First-principles data

With PBEsol ΔSCF on r2SCAN geometries, we obtain for Nb on Mg's site in MgO [Fm-3m] (charge +3, atom: Mg with 6 O at 2.02 to 2.19 Å, 3.1 Å from the defect) (remark: such values missed their lab check, which had only other elements; the frozen core may make Mg's shifts 10 to 20% too large) a core-level Mg 2p binding-energy shift (relative to the perfect crystal) of 1.27 eV.